{"formula": "Sb2TeS2", "sg": "R3m", "case": "antimony-121 Mössbauer spectra", "xc": "r²SCAN+rVV10", "mean IS (vs. InSb) [mm/s]": -7.27}
{"formula": "La5Sb4S", "sg": "Immm", "case": "antimony-121 Mössbauer spectra", "xc": "r²SCAN+rVV10", "mean IS (vs. InSb) [mm/s]": 1.07}
{"formula": "V9Sb7O32", "sg": "P-1", "case": "antimony-121 Mössbauer spectra", "xc": "r2SCAN", "mean IS (vs. InSb) [mm/s]": 7.44}
{"formula": "Sc3Sb2", "sg": "Pnma", "case": "antimony-121 Mössbauer spectra", "xc": "r2SCAN", "mean IS (vs. InSb) [mm/s]": 1.67}
{"formula": "Sr3RhSb2", "sg": "Pnma", "case": "antimony-121 Mössbauer spectra", "xc": "r²SCAN+rVV10", "mean IS (vs. InSb) [mm/s]": 1.51}
{"formula": "ZrTiGe2Sb2", "sg": "P4mm", "case": "antimony-121 Mössbauer spectra", "xc": "r2SCAN", "mean IS (vs. InSb) [mm/s]": 0.12}
{"formula": "La21Fe8C12Sb7", "sg": "Fm-3m", "case": "antimony-121 Mössbauer spectra", "xc": "r2SCAN", "mean IS (vs. InSb) [mm/s]": 0.68}
{"formula": "K3NaAg2Sb2", "sg": "Pm", "case": "antimony-121 Mössbauer spectra", "xc": "r²SCAN+rVV10", "mean IS (vs. InSb) [mm/s]": 1.04}
{"formula": "Ba2Pd3InSb4", "sg": "P-4m2", "case": "antimony-121 Mössbauer spectra", "xc": "r²SCAN+rVV10", "mean IS (vs. InSb) [mm/s]": 0.05}
{"formula": "Sb2S3", "sg": "P-1", "case": "antimony-121 Mössbauer spectra", "xc": "r²SCAN+rVV10", "mean IS (vs. InSb) [mm/s]": -4.16}
{"formula": "BaSbO3", "sg": "R-3", "case": "121Sb Mössbauer spectrum", "xc": "r2SCAN", "mean IS (vs. InSb) [mm/s]": -2.14}
{"formula": "Mg2Rh3Sb2", "sg": "R3m", "case": "antimony-121 Mössbauer spectra", "xc": "r2SCAN", "mean IS (vs. InSb) [mm/s]": 2.52}